Crystal & Case & Method & Remark & ¹¹⁵In C_Q [MHz] \\
\hline
amorphous In-Ga oxide (In:Ga = 2:1) & In atom (bonded to 6 O at 2.10 to 2.24 Å), defect-free, quenched sample 3 & LAK on r²SCAN geometries & such values missed their lab check, which had only other elements; a learned potential made the glass & 118 \\